{"formula": "Al2As3Sc3Se3", "sg": "Pmm2, No. 25", "xc": "WC", "mean atomic volume [Å³/atom]": 27.2}